Simulation summary

crystal, symmetry, functional, lowest direct quasiparticle bandgap at the evGW₀ level [eV]
CaLaMgTaO6, R3, evGW0 from r2SCAN, 7.44